When the reaction CHCCHC* → CCHCC* + H* on Ru(10-15) is calculated with rev-vdW-DF2, the r(C···H) of the scissile bond in the transition structure is 1.56 Å, the magnitude of the TS imaginary frequency with the slab atoms held fixed is 822 1/cm, the net adsorbate charge at the transition state from Bader analysis is -1.18 e and the ZPE(TS) − ZPE(reactant state) is -0.15 eV. When the step from cyclo[C(CHC)CCHCHCH]* and O* (initial state) to cyclo[C(CHC)CCCHCH]* and OH* (final state) on the Ir(111) facet is calculated with rev-vdW-DF2, the r(C···H) of the scissile bond in the transition structure is 1.45 Å, the transition-state H–O distance for the bond being formed is 1.21 Å, the magnitude of the TS imaginary frequency with the slab atoms held fixed is 1435 1/cm, the net adsorbate charge at the transition state from Bader analysis is -1.26 e and the ZPE(TS) − ZPE(reactant state) is -0.15 eV. When the reaction (Cp)* → cyclo[CCHCHCHCH]* + H* on Co/Si-terminated CoSi2(110) is calculated with rev-vdW-DF2, the r(C···H) of the scissile bond in the transition structure is 1.82 Å, the magnitude of the TS imaginary frequency with the slab atoms held fixed is 731 1/cm, the net adsorbate charge at the transition state from Bader analysis is -2.26 e and the ZPE(TS) − ZPE(reactant state) is -0.20 eV. We ran rev-vdW-DF2 on CH$_{3}$NCH(ads) → CH$_{3}$NC(ads) + H(ads) on RhAl(110) with mixed Al/Rh termination (remark: a much lower path may exist) and found that its r(C···H) of the scissile bond in the transition structure is 1.38 Å, its magnitude of the TS imaginary frequency with the slab atoms held fixed is 155 1/cm, its net adsorbate charge at the transition state from Bader analysis is -0.32 e and its ZPE(TS) − ZPE(reactant state) is -0.16 eV. We ran rev-vdW-DF2 on the elementary step cyclo[C(CHCH)CHCHCHCHCH]* → cyclo[C(CCH)CHCHCHCHCH]* + H* on the Mo(110) surface and found that its r(C···H) of the scissile bond in the transition structure is 1.48 Å, its magnitude of the TS imaginary frequency with the slab atoms held fixed is 821 1/cm, its net adsorbate charge at the transition state from Bader analysis is -1.94 e and its ZPE(TS) − ZPE(reactant state) is -0.14 eV. We ran rev-vdW-DF2 on the elementary step CH$_{3}$CH$_{2}$CH$_{2}$CH* + * → CH$_{3}$CH$_{2}$CH$_{2}$C* + H* on NbSi$_{2}$(10$\bar{1}$2) with Si termination and found that its r(C···H) of the scissile bond in the transition structure is 1.60 Å, its magnitude of the TS imaginary frequency with the slab atoms held fixed is 1016 1/cm, its net adsorbate charge at the transition state from Bader analysis is -1.62 e and its ZPE(TS) − ZPE(reactant state) is -0.14 eV. When the reaction CH3C(CH2)N* → CH2C(CH2)N* + H* on Ni/Si-terminated NiSi(111) is calculated with rev-vdW-DF2, the r(C···H) of the scissile bond in the transition structure is 1.78 Å, the magnitude of the TS imaginary frequency with the slab atoms held fixed is 343 1/cm, the net adsorbate charge at the transition state from Bader analysis is -1.91 e and the ZPE(TS) − ZPE(reactant state) is -0.17 eV. We ran rev-vdW-DF2 on the reaction cyclo[C(CH3)CH2CH2CHCH]* → MeCpH* + H* on Rh(211) (MeCpH: 1-methylcyclopentadiene) and found that its r(C···H) of the scissile bond in the transition structure is 1.46 Å, its magnitude of the TS imaginary frequency with the slab atoms held fixed is 782 1/cm, its net adsorbate charge at the transition state from Bader analysis is -0.02 e and its ZPE(TS) − ZPE(reactant state) is -0.13 eV. When the elementary step Ta(CH$_{3}$)* + * → Ta(CH$_{2}$)* + H* on Al$_{3}$Ta(110) with Al termination is calculated with rev-vdW-DF2 (remark: the barrier may be too low, as DFT didn't follow the whole path), the r(C···H) of the scissile bond in the transition structure is 1.57 Å, the magnitude of the TS imaginary frequency with the slab atoms held fixed is 1073 1/cm, the net adsorbate charge at the transition state from Bader analysis is -1.00 e and the ZPE(TS) − ZPE(reactant state) is -0.12 eV. We ran rev-vdW-DF2 on the elementary step CH$_{3}$CH(CH$_{3}$)O* + * → CH$_{3}$C(CH$_{3}$)O* + H* on Al$_{3}$Ti(110) with Al termination and found that its r(C···H) of the scissile bond in the transition structure is 1.85 Å, its magnitude of the TS imaginary frequency with the slab atoms held fixed is 507 1/cm, its net adsorbate charge at the transition state from Bader analysis is -1.05 e and its ZPE(TS) − ZPE(reactant state) is -0.23 eV. We ran rev-vdW-DF2 on the reaction MoH2Cp2* → MoH2(cyclo[CCHCHCHCH])(Cp)* + H* on Si-terminated Mo3Si(110) and found that its r(C···H) of the scissile bond in the transition structure is 1.33 Å, its magnitude of the TS imaginary frequency with the slab atoms held fixed is 218 1/cm, its net adsorbate charge at the transition state from Bader analysis is -0.81 e and its ZPE(TS) − ZPE(reactant state) is -0.12 eV. When the reaction Ti(CH3CH(CH3)O)4* → Ti(CH3CH(CH3)O)3(CH3C(CH3)O)* + H* on Si-terminated C54-TiSi2(111) is calculated with rev-vdW-DF2 (remark: DFT didn't follow the whole path), the r(C···H) of the scissile bond in the transition structure is 1.87 Å, the magnitude of the TS imaginary frequency with the slab atoms held fixed is 408 1/cm, the net adsorbate charge at the transition state from Bader analysis is -1.10 e and the ZPE(TS) − ZPE(reactant state) is -0.21 eV. We ran rev-vdW-DF2 on the reaction Me-amd* → CH3NC(CH3)NCH2* + H* on Ru/Si-terminated CsCl-type RuSi(110) (Me-amd: N,N'-dimethylacetamidinate) and found that its r(C···H) of the scissile bond in the transition structure is 1.58 Å, its magnitude of the TS imaginary frequency with the slab atoms held fixed is 844 1/cm, its net adsorbate charge at the transition state from Bader analysis is -0.80 e and its ZPE(TS) − ZPE(reactant state) is -0.16 eV. We ran rev-vdW-DF2 on the reaction CH2C(O)CHNCH* + O* → CH2C(O)CHNC* + OH* on Cu(111) and found that its r(C···H) of the scissile bond in the transition structure is 1.32 Å, its transition-state H–O distance for the bond being formed is 1.30 Å, its magnitude of the TS imaginary frequency with the slab atoms held fixed is 1319 1/cm, its net adsorbate charge at the transition state from Bader analysis is -1.49 e and its ZPE(TS) − ZPE(reactant state) is -0.13 eV. When the surface reaction CH$_{3}$CHCH* → CH$_{2}$CHCH* + H* on the Si-terminated IrSi(011) surface (axes b < a < c) is calculated with rev-vdW-DF2, the r(C···H) of the scissile bond in the transition structure is 1.57 Å, the magnitude of the TS imaginary frequency with the slab atoms held fixed is 773 1/cm, the net adsorbate charge at the transition state from Bader analysis is -1.05 e and the ZPE(TS) − ZPE(reactant state) is -0.15 eV. We ran rev-vdW-DF2 on the reaction CH3NCH2* → CH3NCH* + H* on Al/Co-terminated CoAl(110) and found that its r(C···H) of the scissile bond in the transition structure is 1.51 Å, its magnitude of the TS imaginary frequency with the slab atoms held fixed is 636 1/cm and its net adsorbate charge at the transition state from Bader analysis is -0.99 e. When the reaction tmm* → CH2C(CH)CH2* + H* on Al-terminated RuAl(100) (tmm: trimethylenemethane) is calculated with rev-vdW-DF2, the r(C···H) of the scissile bond in the transition structure is 1.42 Å, the magnitude of the TS imaginary frequency with the slab atoms held fixed is 729 1/cm, the net adsorbate charge at the transition state from Bader analysis is -1.98 e and the ZPE(TS) − ZPE(reactant state) is -0.18 eV. When the reaction HCO* → CO* + H* on Ni(111) is calculated with rev-vdW-DF2, the r(C···H) of the scissile bond in the transition structure is 1.17 Å, the magnitude of the TS imaginary frequency with the slab atoms held fixed is 273 1/cm, the net adsorbate charge at the transition state from Bader analysis is -0.47 e and the ZPE(TS) − ZPE(reactant state) is -0.07 eV. When CH$_{2}$CHCO* → CHCHCO* + H* on Co(0001) is calculated with rev-vdW-DF2, the r(C···H) of the scissile bond in the transition structure is 1.64 Å, the magnitude of the TS imaginary frequency with the slab atoms held fixed is 815 1/cm, the net adsorbate charge at the transition state from Bader analysis is -1.02 e and the ZPE(TS) − ZPE(reactant state) is -0.14 eV. When the elementary step CH$_{3}$C(CH$_{2}$)N* + * → CH$_{2}$C(CH$_{2}$)N* + H* on NiSi$_{2}$(111) with Si termination is calculated with rev-vdW-DF2, the r(C···H) of the scissile bond in the transition structure is 1.71 Å, the magnitude of the TS imaginary frequency with the slab atoms held fixed is 822 1/cm, the net adsorbate charge at the transition state from Bader analysis is -1.92 e and the ZPE(TS) − ZPE(reactant state) is -0.17 eV. When CH$_{3}$CHCH$_{2}$N(CH$_{3}$)CH$_{3}$(ads) → CH$_{3}$CHCHN(CH$_{3}$)CH$_{3}$(ads) + H(ads) on Al-terminated θ-phase CuAl$_{2}$(001) is calculated with rev-vdW-DF2, the r(C···H) of the scissile bond in the transition structure is 1.72 Å, the magnitude of the TS imaginary frequency with the slab atoms held fixed is 434 1/cm, the net adsorbate charge at the transition state from Bader analysis is -0.82 e and the ZPE(TS) − ZPE(reactant state) is -0.19 eV. We ran rev-vdW-DF2 on the reaction C2H5* + O* → CH3CH* + OH* on Pt(111) and found that its r(C···H) of the scissile bond in the transition structure is 1.33 Å, its transition-state H–O distance for the bond being formed is 1.25 Å, its magnitude of the TS imaginary frequency with the slab atoms held fixed is 1320 1/cm, its net adsorbate charge at the transition state from Bader analysis is -0.44 e and its ZPE(TS) − ZPE(reactant state) is -0.17 eV. When the reaction CH3CH(CH3)NC(CH3)NC(CH2)CH3* → CH3CH(CH3)NC(CH3)NC(CH)CH3* + H* on Al/Ni-terminated NiAl(110) is calculated with rev-vdW-DF2, the r(C···H) of the scissile bond in the transition structure is 1.70 Å, the magnitude of the TS imaginary frequency with the slab atoms held fixed is 827 1/cm, the net adsorbate charge at the transition state from Bader analysis is -1.40 e and the ZPE(TS) − ZPE(reactant state) is -0.15 eV. We ran rev-vdW-DF2 on the reaction Ti(N(CH3)2)2Cl2* → Ti(CH3NCH2)(N(CH3)2)Cl2* + H* on Al-terminated γ-TiAl(110) and found that its r(C···H) of the scissile bond in the transition structure is 1.58 Å, its magnitude of the TS imaginary frequency with the slab atoms held fixed is 1072 1/cm, its net adsorbate charge at the transition state from Bader analysis is -2.02 e and its ZPE(TS) − ZPE(reactant state) is -0.21 eV.